First-principles data

| Formula | Space group | System | Functional | Result |
|---|---|---|---|---|
| YWN3 | R3c | at 5 GPa | DSH+SOC | calculated bandgap 2.28 eV |
| Cd5Se4Te | I4/mmm | - | LDA | mean atomic volume 22.9 Å³ per atom |